the gas-phase silylation Ru(EtCp)(dmpd) + SiH4 → Ru(SiH3)(dmpd) + EtCpH, EtCpH: 1-ethylcyclopentadiene, dmpd: 2,4-dimethylpentadienyl / transition-state theory with Eckart tunneling on PBE0-D3(BJ)//ωB97X-D3(BJ) (remark: not checked against measurements; in ωB97M-V at 300 °C it's limited by the products' separation, so only an upper bound; part of the path wasn't followed, so the barrier may be higher) / log₁₀ of the rate coefficient in cm³ molecule⁻¹ s⁻¹ at 100 °C in the high-pressure limit: -41.6 / log₁₀ of the rate coefficient in cm³ molecule⁻¹ s⁻¹ at 200 °C in the high-pressure limit: -34.0 / log₁₀ of the rate coefficient in cm³ molecule⁻¹ s⁻¹ at 300 °C in the high-pressure limit: -29.1 / log₁₀ of the rate coefficient in cm³ molecule⁻¹ s⁻¹ at 400 °C in the high-pressure limit: -25.6
ligand redistribution SiH2I2(g) + Al(C2H5)3(g) → SiHI2CH2CH3(g) + AlH(C2H5)2(g) / transition-state theory with Eckart tunneling on PBE0-D3(BJ)//ωB97X-D3(BJ) (remark: not checked against measurements) / log₁₀ of the rate coefficient in cm³ molecule⁻¹ s⁻¹ at 100 °C in the high-pressure limit: -22.2 / log₁₀ of the rate coefficient in cm³ molecule⁻¹ s⁻¹ at 200 °C in the high-pressure limit: -21.0 / log₁₀ of the rate coefficient in cm³ molecule⁻¹ s⁻¹ at 300 °C in the high-pressure limit: -20.2 / log₁₀ of the rate coefficient in cm³ molecule⁻¹ s⁻¹ at 400 °C in the high-pressure limit: -19.6
gas-phase reaction SiCl3(CH2CH2CH3) + Si(OCH3)(OSiH3)3 → SiCl2(OCH3)(CH2CH2CH3) + SiCl(OSiH3)3, second reactant: a molecular model of a methoxy group; surface modeled: silica / transition-state theory with Eckart tunneling on ωB97M-V//ωB97X-D3(BJ) (remark: not checked against measurements; part of the path wasn't followed, so the barrier may be higher) / log₁₀ of the rate coefficient in cm³ molecule⁻¹ s⁻¹ at 100 °C in the high-pressure limit: -31.8 / log₁₀ of the rate coefficient in cm³ molecule⁻¹ s⁻¹ at 200 °C in the high-pressure limit: -28.9 / log₁₀ of the rate coefficient in cm³ molecule⁻¹ s⁻¹ at 300 °C in the high-pressure limit: -27.0 / log₁₀ of the rate coefficient in cm³ molecule⁻¹ s⁻¹ at 400 °C in the high-pressure limit: -25.6
the gas-phase oxygen transfer Ir(acac) + N2O → IrO(acac) + N2, acac: acetylacetonate / transition-state theory with Eckart tunneling on ωB97M-V//ωB97X-D3(BJ) (remark: this method missed its lab check on rates; in ωB97M-V at 300 °C it's limited by collisions, so only an upper bound; needs a change of spin, so may be far slower; overstated, as the saddle lies below the reactants; strong spin-orbit coupling is left out) / log10 k_HPL (singlet pathway, T = 100 °C, k in cm³/molecule/s): -9.4 / log10 k_HPL (singlet pathway, T = 200 °C, k in cm³/molecule/s): -9.4 / log10 k_HPL (singlet pathway, T = 300 °C, k in cm³/molecule/s): -9.4 / log10 k_HPL (singlet pathway, T = 400 °C, k in cm³/molecule/s): -9.7
gas-phase protolysis Rh(CH2CHCHCH2)Cp + N2H4 → Rh(CH2CHCHCH2)(NH2NH) + CpH / transition-state theory with Eckart tunneling on r2SCAN-D4//ωB97X-D3(BJ) (remark: the same calculation in ωB97M-V missed its lab check on rates) / log₁₀ of the rate coefficient in cm³ molecule⁻¹ s⁻¹ at 100 °C in the high-pressure limit: -30.7 / log₁₀ of the rate coefficient in cm³ molecule⁻¹ s⁻¹ at 200 °C in the high-pressure limit: -27.4 / log₁₀ of the rate coefficient in cm³ molecule⁻¹ s⁻¹ at 300 °C in the high-pressure limit: -25.2 / log₁₀ of the rate coefficient in cm³ molecule⁻¹ s⁻¹ at 400 °C in the high-pressure limit: -23.6
the gas-phase reaction Hf(CH3O)3Cp + SiH3OH → Hf(OSiH3)(CH3O)2Cp + CH3OH, second reactant: a molecular model of a lone silanol, in its smallest model; surface modeled: silica / transition-state theory with Eckart tunneling on ωB97M-V//ωB97X-D3(BJ) (remark: not checked against measurements; overstated, as the saddle lies below the reactants) / log₁₀ of the rate coefficient in cm³ molecule⁻¹ s⁻¹ at 100 °C in the high-pressure limit: -12.6 / log₁₀ of the rate coefficient in cm³ molecule⁻¹ s⁻¹ at 200 °C in the high-pressure limit: -13.3 / log₁₀ of the rate coefficient in cm³ molecule⁻¹ s⁻¹ at 300 °C in the high-pressure limit: -13.7 / log₁₀ of the rate coefficient in cm³ molecule⁻¹ s⁻¹ at 400 °C in the high-pressure limit: -14.0
the gas-phase reaction Hf(CH3)2Cp2 + Si(NH2)4 → Hf(CH3)(NH2)Cp2 + Si(CH3)(NH2)3, second reactant: a molecular model of an amino group; surface modeled: silicon nitride / transition-state theory with Eckart tunneling on PW6B95-D3(BJ)//ωB97X-D3(BJ) (remark: not checked against measurements; another of the model's groups binds in the highest saddle, which may lie too low) / log₁₀ of the rate coefficient in cm³ molecule⁻¹ s⁻¹ at 100 °C in the high-pressure limit: -26.7 / log₁₀ of the rate coefficient in cm³ molecule⁻¹ s⁻¹ at 200 °C in the high-pressure limit: -24.7 / log₁₀ of the rate coefficient in cm³ molecule⁻¹ s⁻¹ at 300 °C in the high-pressure limit: -23.3 / log₁₀ of the rate coefficient in cm³ molecule⁻¹ s⁻¹ at 400 °C in the high-pressure limit: -22.3
gas-phase ligand exchange Rh(Me-amd)(CO)2 + BH3 → RhH(CO)2 + BH2N(C(CH3)(NCH3))(CH3), Me-amd: N,N'-dimethylacetamidinate / transition-state theory with Eckart tunneling on r2SCAN-D4//ωB97X-D3(BJ) (remark: not checked against measurements; in ωB97M-V at 300 °C it's limited by collisions, so only an upper bound; overstated, as the saddle lies below the reactants; the pair may be trapped as a complex) / log₁₀ of the rate coefficient in cm³ molecule⁻¹ s⁻¹ at 100 °C in the high-pressure limit: -9.2 / log₁₀ of the rate coefficient in cm³ molecule⁻¹ s⁻¹ at 200 °C in the high-pressure limit: -9.2 / log₁₀ of the rate coefficient in cm³ molecule⁻¹ s⁻¹ at 300 °C in the high-pressure limit: -9.1 / log₁₀ of the rate coefficient in cm³ molecule⁻¹ s⁻¹ at 400 °C in the high-pressure limit: -9.1
gas-phase reaction BBr3 + N2H4 → BBr2NHNH2 + HBr / transition-state theory with Eckart tunneling on ωB97M-V//ωB97X-D3(BJ) (remark: this method missed its lab check on rates; overstated, as the saddle lies below the reactants) / log₁₀ of the rate coefficient in cm³ molecule⁻¹ s⁻¹ at 100 °C in the high-pressure limit: -12.0 / log₁₀ of the rate coefficient in cm³ molecule⁻¹ s⁻¹ at 200 °C in the high-pressure limit: -12.4 / log₁₀ of the rate coefficient in cm³ molecule⁻¹ s⁻¹ at 300 °C in the high-pressure limit: -12.7 / log₁₀ of the rate coefficient in cm³ molecule⁻¹ s⁻¹ at 400 °C in the high-pressure limit: -12.9
gas-phase reaction HfCp2Cl2 + cyclo[OSiH2OSiH2] → Hf(OSiH2OSiH2Cl)Cp2Cl, second reactant: a molecular model of a siloxane ring of two Si; surface modeled: silica / transition-state theory with Eckart tunneling on ωB97M-V//ωB97X-D3(BJ) (remark: not checked against measurements; overstated, as the saddle lies below the reactants) / log₁₀ of the rate coefficient in cm³ molecule⁻¹ s⁻¹ at 100 °C in the high-pressure limit: -12.8 / log₁₀ of the rate coefficient in cm³ molecule⁻¹ s⁻¹ at 200 °C in the high-pressure limit: -13.4 / log₁₀ of the rate coefficient in cm³ molecule⁻¹ s⁻¹ at 300 °C in the high-pressure limit: -13.8 / log₁₀ of the rate coefficient in cm³ molecule⁻¹ s⁻¹ at 400 °C in the high-pressure limit: -14.0
ligand-exchange reaction Ir(acac)(CO)2 + BH3 → IrH(CO)2 + BH2OC(CH3)(CHC(CH3)(O)) in the gas phase, acac: acetylacetonate / transition-state theory with Eckart tunneling on ωB97M-V//ωB97X-D3(BJ) (remark: not checked against measurements; overstated, as the saddle lies below the reactants) / log₁₀ of the rate coefficient in cm³ molecule⁻¹ s⁻¹ at 100 °C in the high-pressure limit: -10.7 / log₁₀ of the rate coefficient in cm³ molecule⁻¹ s⁻¹ at 200 °C in the high-pressure limit: -11.3 / log₁₀ of the rate coefficient in cm³ molecule⁻¹ s⁻¹ at 300 °C in the high-pressure limit: -11.6 / log₁₀ of the rate coefficient in cm³ molecule⁻¹ s⁻¹ at 400 °C in the high-pressure limit: -11.8
gas-phase reaction MoOF4 + SiH3NHSiH3 → Mo(N(SiH3)2)(OH)F4, second reactant: a molecular model of an imide bridge; surface modeled: silicon nitride / transition-state theory with Eckart tunneling on CCSD(T)//ωB97X-D3(BJ) (remark: not checked against measurements; its basis overbinds saddles with such heavy atoms, so the barrier is probably too low) / log₁₀ of the rate coefficient in cm³ molecule⁻¹ s⁻¹ at 100 °C in the high-pressure limit: -36.7 / log₁₀ of the rate coefficient in cm³ molecule⁻¹ s⁻¹ at 200 °C in the high-pressure limit: -32.2 / log₁₀ of the rate coefficient in cm³ molecule⁻¹ s⁻¹ at 300 °C in the high-pressure limit: -29.3 / log₁₀ of the rate coefficient in cm³ molecule⁻¹ s⁻¹ at 400 °C in the high-pressure limit: -27.1
the gas-phase reaction Ti(N(CH3)2)4 + SiH(NH2)3 → TiH(N(CH3)2)3 + Si(NH2)3(N(CH3)2), second reactant: a molecular model of a hydride on nitride; surface modeled: silicon nitride / transition-state theory with Eckart tunneling on ωB97M-V//ωB97X-D3(BJ) (remark: not checked against measurements) / log₁₀ of the rate coefficient in cm³ molecule⁻¹ s⁻¹ at 100 °C in the high-pressure limit: -24.6 / log₁₀ of the rate coefficient in cm³ molecule⁻¹ s⁻¹ at 200 °C in the high-pressure limit: -22.8 / log₁₀ of the rate coefficient in cm³ molecule⁻¹ s⁻¹ at 300 °C in the high-pressure limit: -21.6 / log₁₀ of the rate coefficient in cm³ molecule⁻¹ s⁻¹ at 400 °C in the high-pressure limit: -20.8
gas-phase reaction between SiHCl3 and SiH2 yielding the insertion product SiH2ClSiHCl2 / transition-state theory with Eckart tunneling on PBE0-D3(BJ)//ωB97X-D3(BJ) (remark: the same calculation in ωB97M-V missed its lab check on rates; overstated, as the saddle lies below the reactants; may be far slower at low pressure) / log₁₀ of the rate coefficient in cm³ molecule⁻¹ s⁻¹ at 100 °C in the high-pressure limit: -9.4 / log₁₀ of the rate coefficient in cm³ molecule⁻¹ s⁻¹ at 200 °C in the high-pressure limit: -9.7 / log₁₀ of the rate coefficient in cm³ molecule⁻¹ s⁻¹ at 300 °C in the high-pressure limit: -10.2 / log₁₀ of the rate coefficient in cm³ molecule⁻¹ s⁻¹ at 400 °C in the high-pressure limit: -10.6
ligand redistribution SiHCl3(g) + AlCl3(g) → SiCl4(g) + AlHCl2(g) / transition-state theory with Eckart tunneling on CCSD(T)//ωB97X-D3(BJ) (remark: not checked against measurements) / log₁₀ of the rate coefficient in cm³ molecule⁻¹ s⁻¹ at 100 °C in the high-pressure limit: -28.0 / log₁₀ of the rate coefficient in cm³ molecule⁻¹ s⁻¹ at 200 °C in the high-pressure limit: -25.3 / log₁₀ of the rate coefficient in cm³ molecule⁻¹ s⁻¹ at 300 °C in the high-pressure limit: -23.4 / log₁₀ of the rate coefficient in cm³ molecule⁻¹ s⁻¹ at 400 °C in the high-pressure limit: -22.1
the gas-phase ligand exchange GeH4 + Al(CH3)3 → GeH3CH3 + AlH(CH3)2 / transition-state theory with Eckart tunneling on PW6B95-D3(BJ)//ωB97X-D3(BJ) (remark: not checked against measurements) / log₁₀ of the rate coefficient in cm³ molecule⁻¹ s⁻¹ at 100 °C in the high-pressure limit: -28.8 / log₁₀ of the rate coefficient in cm³ molecule⁻¹ s⁻¹ at 200 °C in the high-pressure limit: -25.5 / log₁₀ of the rate coefficient in cm³ molecule⁻¹ s⁻¹ at 300 °C in the high-pressure limit: -23.4 / log₁₀ of the rate coefficient in cm³ molecule⁻¹ s⁻¹ at 400 °C in the high-pressure limit: -21.8
gas-phase oxidative addition RhCp + CH4 → RhH(CH3)Cp / transition-state theory with Eckart tunneling on ωB97M-V//ωB97X-D3(BJ) (remark: this method missed its lab check on rates; needs a change of spin, so may be far slower; may be far slower at low pressure) / log10 k_HPL (singlet pathway, T = 100 °C, k in cm³/molecule/s): -14.9 / log10 k_HPL (singlet pathway, T = 200 °C, k in cm³/molecule/s): -14.4 / log10 k_HPL (singlet pathway, T = 300 °C, k in cm³/molecule/s): -14.1 / log10 k_HPL (singlet pathway, T = 400 °C, k in cm³/molecule/s): -13.8
gas-phase reaction HfCpCl3 + SiH(OSiH3)3 → HfHCl3 + Si(OSiH3)3(cyclo[CHCHCHCHCH]), second reactant: a molecular model of a hydride; surface modeled: silica / transition-state theory with Eckart tunneling on ωB97M-V//ωB97X-D3(BJ) (remark: not checked against measurements; another of the model's groups binds in the highest saddle, which may lie too low) / log₁₀ of the rate coefficient in cm³ molecule⁻¹ s⁻¹ at 100 °C in the high-pressure limit: -36.4 / log₁₀ of the rate coefficient in cm³ molecule⁻¹ s⁻¹ at 200 °C in the high-pressure limit: -32.3 / log₁₀ of the rate coefficient in cm³ molecule⁻¹ s⁻¹ at 300 °C in the high-pressure limit: -29.6 / log₁₀ of the rate coefficient in cm³ molecule⁻¹ s⁻¹ at 400 °C in the high-pressure limit: -27.6
ligand redistribution GaF3(g) + SiH2Cl2(g) → GaHF2(g) + SiHCl2F(g) / transition-state theory with Eckart tunneling on PW6B95-D3(BJ)//ωB97X-D3(BJ) (remark: not checked against measurements) / log₁₀ of the rate coefficient in cm³ molecule⁻¹ s⁻¹ at 100 °C in the high-pressure limit: -15.0 / log₁₀ of the rate coefficient in cm³ molecule⁻¹ s⁻¹ at 200 °C in the high-pressure limit: -14.9 / log₁₀ of the rate coefficient in cm³ molecule⁻¹ s⁻¹ at 300 °C in the high-pressure limit: -14.8 / log₁₀ of the rate coefficient in cm³ molecule⁻¹ s⁻¹ at 400 °C in the high-pressure limit: -14.7
the gas-phase reaction HfCl4 + Si(OCH3)(OSiH3)3 → Hf(CH3O)Cl3 + SiCl(OSiH3)3, second reactant: a molecular model of a methoxy group; surface modeled: silica / transition-state theory with Eckart tunneling on PBE0-D3(BJ)//ωB97X-D3(BJ) (remark: not checked against measurements; another of the model's groups binds in the highest saddle, which may lie too low; overstated, as the saddle lies below the reactants) / log₁₀ of the rate coefficient in cm³ molecule⁻¹ s⁻¹ at 100 °C in the high-pressure limit: -19.2 / log₁₀ of the rate coefficient in cm³ molecule⁻¹ s⁻¹ at 200 °C in the high-pressure limit: -18.8 / log₁₀ of the rate coefficient in cm³ molecule⁻¹ s⁻¹ at 300 °C in the high-pressure limit: -18.5 / log₁₀ of the rate coefficient in cm³ molecule⁻¹ s⁻¹ at 400 °C in the high-pressure limit: -18.2
addition MoO2F2(g) + HCHO(g) → Mo(HCOO)(OH)F2(g) / transition-state theory with Eckart tunneling on r2SCAN-D4//ωB97X-D3(BJ) (remark: not checked against measurements; needs a change of spin, so may be far slower; may be far slower at low pressure) / log10 k_HPL (singlet pathway, T = 100 °C, k in cm³/molecule/s): -36.2 / log10 k_HPL (singlet pathway, T = 200 °C, k in cm³/molecule/s): -32.1 / log10 k_HPL (singlet pathway, T = 300 °C, k in cm³/molecule/s): -29.3 / log10 k_HPL (singlet pathway, T = 400 °C, k in cm³/molecule/s): -27.2
ligand redistribution MoO2F2(g) + SiH2Cl2(g) → MoO2ClF(g) + SiH2ClF(g) / transition-state theory with Eckart tunneling on PW6B95-D3(BJ)//ωB97X-D3(BJ) (remark: not checked against measurements) / log₁₀ of the rate coefficient in cm³ molecule⁻¹ s⁻¹ at 100 °C in the high-pressure limit: -21.2 / log₁₀ of the rate coefficient in cm³ molecule⁻¹ s⁻¹ at 200 °C in the high-pressure limit: -19.9 / log₁₀ of the rate coefficient in cm³ molecule⁻¹ s⁻¹ at 300 °C in the high-pressure limit: -19.0 / log₁₀ of the rate coefficient in cm³ molecule⁻¹ s⁻¹ at 400 °C in the high-pressure limit: -18.3
addition MoOCl4(g) + HI(g) → Mo(OH)Cl4I(g) / transition-state theory with Eckart tunneling on r2SCAN-D4//ωB97X-D3(BJ) (remark: not checked against measurements; may be far slower at low pressure) / log₁₀ of the rate coefficient in cm³ molecule⁻¹ s⁻¹ at 100 °C in the high-pressure limit: -25.5 / log₁₀ of the rate coefficient in cm³ molecule⁻¹ s⁻¹ at 200 °C in the high-pressure limit: -23.0 / log₁₀ of the rate coefficient in cm³ molecule⁻¹ s⁻¹ at 300 °C in the high-pressure limit: -21.4 / log₁₀ of the rate coefficient in cm³ molecule⁻¹ s⁻¹ at 400 °C in the high-pressure limit: -20.2
oxidative addition reaction Co(CO)3 + SiH2Cl2 → Co(SiH2Cl)Cl(CO)3 in the gas phase / transition-state theory with Eckart tunneling on r2SCAN-D4//ωB97X-D3(BJ) (remark: the same calculation in ωB97M-V missed its lab check on rates; may be far slower at low pressure) / log₁₀ of the rate coefficient in cm³ molecule⁻¹ s⁻¹ at 100 °C in the high-pressure limit: -13.4 / log₁₀ of the rate coefficient in cm³ molecule⁻¹ s⁻¹ at 200 °C in the high-pressure limit: -13.7 / log₁₀ of the rate coefficient in cm³ molecule⁻¹ s⁻¹ at 300 °C in the high-pressure limit: -13.9 / log₁₀ of the rate coefficient in cm³ molecule⁻¹ s⁻¹ at 400 °C in the high-pressure limit: -14.0
gas-phase protolytic ligand exchange between Rh(CH2CHCH2)3 and (CH3)2NNH2 forming Rh(CH3N(CH3)NH)(CH2CHCH2)2 and CH3CHCH2 / transition-state theory with Eckart tunneling on PBE0-D3(BJ)//ωB97X-D3(BJ) (remark: the same calculation in ωB97M-V missed its lab check on rates) / log₁₀ of the rate coefficient in cm³ molecule⁻¹ s⁻¹ at 100 °C in the high-pressure limit: -24.7 / log₁₀ of the rate coefficient in cm³ molecule⁻¹ s⁻¹ at 200 °C in the high-pressure limit: -23.1 / log₁₀ of the rate coefficient in cm³ molecule⁻¹ s⁻¹ at 300 °C in the high-pressure limit: -21.9 / log₁₀ of the rate coefficient in cm³ molecule⁻¹ s⁻¹ at 400 °C in the high-pressure limit: -21.1
the gas-phase reaction MoH2Cp2 + SiH3OSiOSiH3 → MoH(SiH(OSiH3)2)Cp2, second reactant: a molecular model of a twofold Si, which is a silylene; surface modeled: silica / transition-state theory with Eckart tunneling on r2SCAN-D4//ωB97X-D3(BJ) (remark: not checked against measurements) / log₁₀ of the rate coefficient in cm³ molecule⁻¹ s⁻¹ at 100 °C in the high-pressure limit: -13.4 / log₁₀ of the rate coefficient in cm³ molecule⁻¹ s⁻¹ at 200 °C in the high-pressure limit: -13.9 / log₁₀ of the rate coefficient in cm³ molecule⁻¹ s⁻¹ at 300 °C in the high-pressure limit: -14.2 / log₁₀ of the rate coefficient in cm³ molecule⁻¹ s⁻¹ at 400 °C in the high-pressure limit: -14.4
gas-phase abstraction from VOCl3 by atomic hydrogen to form VOCl2 and HCl / transition-state theory with Eckart tunneling on PBE0-D3(BJ)//ωB97X-D3(BJ) (remark: not checked against measurements; a lower saddle may exist) / log₁₀ of the rate coefficient in cm³ molecule⁻¹ s⁻¹ at 100 °C in the high-pressure limit: -10.9 / log₁₀ of the rate coefficient in cm³ molecule⁻¹ s⁻¹ at 200 °C in the high-pressure limit: -10.6 / log₁₀ of the rate coefficient in cm³ molecule⁻¹ s⁻¹ at 300 °C in the high-pressure limit: -10.4 / log₁₀ of the rate coefficient in cm³ molecule⁻¹ s⁻¹ at 400 °C in the high-pressure limit: -10.3
homogeneous gas-phase silylation step InCl3 + SiH4 → In(SiH3)Cl2 + HCl / transition-state theory with Eckart tunneling on ωB97M-V//ωB97X-D3(BJ) (remark: not checked against measurements) / log₁₀ of the rate coefficient in cm³ molecule⁻¹ s⁻¹ at 100 °C in the high-pressure limit: -32.4 / log₁₀ of the rate coefficient in cm³ molecule⁻¹ s⁻¹ at 200 °C in the high-pressure limit: -28.2 / log₁₀ of the rate coefficient in cm³ molecule⁻¹ s⁻¹ at 300 °C in the high-pressure limit: -25.4 / log₁₀ of the rate coefficient in cm³ molecule⁻¹ s⁻¹ at 400 °C in the high-pressure limit: -23.4
gas-phase reaction RhCl3 + N2H4 → Rh(NH2NH)Cl2 + HCl / transition-state theory with Eckart tunneling on PW6B95-D3(BJ)//ωB97X-D3(BJ) (remark: the same calculation in ωB97M-V missed its lab check on rates; in ωB97M-V at 300 °C it's limited by collisions, so only an upper bound; a ground state's spin is unsure; overstated, as the saddle lies below the reactants) / log₁₀ of the rate coefficient in cm³ molecule⁻¹ s⁻¹ at 100 °C in the high-pressure limit: -9.4 / log₁₀ of the rate coefficient in cm³ molecule⁻¹ s⁻¹ at 200 °C in the high-pressure limit: -9.3 / log₁₀ of the rate coefficient in cm³ molecule⁻¹ s⁻¹ at 300 °C in the high-pressure limit: -9.3 / log₁₀ of the rate coefficient in cm³ molecule⁻¹ s⁻¹ at 400 °C in the high-pressure limit: -9.2
gas-phase oxidative addition Pt(acac)2 + SiH4 → PtH(SiH3)(acac)2, acac: acetylacetonate / transition-state theory with Eckart tunneling on PW6B95-D3(BJ)//ωB97X-D3(BJ) (remark: the same calculation in ωB97M-V missed its lab check on rates; may be far slower at low pressure) / log₁₀ of the rate coefficient in cm³ molecule⁻¹ s⁻¹ at 100 °C in the high-pressure limit: -27.9 / log₁₀ of the rate coefficient in cm³ molecule⁻¹ s⁻¹ at 200 °C in the high-pressure limit: -24.5 / log₁₀ of the rate coefficient in cm³ molecule⁻¹ s⁻¹ at 300 °C in the high-pressure limit: -22.3 / log₁₀ of the rate coefficient in cm³ molecule⁻¹ s⁻¹ at 400 °C in the high-pressure limit: -20.8
the gas-phase reaction MoCl5 + Si(NH2)4 → Mo(NHSi(NH2)3)Cl4 + HCl, second reactant: a molecular model of an amino group; surface modeled: silicon nitride / transition-state theory with Eckart tunneling on ωB97M-V//ωB97X-D3(BJ) (ωB97X-V for some structures) (remark: not checked against measurements; another of the model's groups binds in the highest saddle, which may lie too low; overstated, as the saddle lies below the reactants) / log₁₀ of the rate coefficient in cm³ molecule⁻¹ s⁻¹ at 100 °C in the high-pressure limit: -14.2 / log₁₀ of the rate coefficient in cm³ molecule⁻¹ s⁻¹ at 200 °C in the high-pressure limit: -14.6 / log₁₀ of the rate coefficient in cm³ molecule⁻¹ s⁻¹ at 300 °C in the high-pressure limit: -14.9 / log₁₀ of the rate coefficient in cm³ molecule⁻¹ s⁻¹ at 400 °C in the high-pressure limit: -15.1
the gas-phase reaction Si(CH3)3(OCH3) + Si(OH)(NH2)3 → Si(CH3)3(OSi(NH2)3) + CH3OH, second reactant: a molecular model of a silanol on nitride; surface modeled: silicon nitride / transition-state theory with Eckart tunneling on ωB97M-V//ωB97X-D3(BJ) (remark: not checked against measurements) / log₁₀ of the rate coefficient in cm³ molecule⁻¹ s⁻¹ at 100 °C in the high-pressure limit: -31.8 / log₁₀ of the rate coefficient in cm³ molecule⁻¹ s⁻¹ at 200 °C in the high-pressure limit: -28.6 / log₁₀ of the rate coefficient in cm³ molecule⁻¹ s⁻¹ at 300 °C in the high-pressure limit: -26.6 / log₁₀ of the rate coefficient in cm³ molecule⁻¹ s⁻¹ at 400 °C in the high-pressure limit: -25.1